IrFe$_{2}$ (Cmcm, orthorhombic) / r2SCAN meta-GGA / G 104 GPa / E-modulus 269 GPa
MoSi2-type ZnTi$_{2}$ / r2SCAN meta-GGA / mass density 5.55 g/cc / energy relative to competing phases -5 meV atom⁻¹ / crystal binding energy relative to isolated atoms 3.79 eV/atom / DOS at the Fermi level 0.90 per eV per atom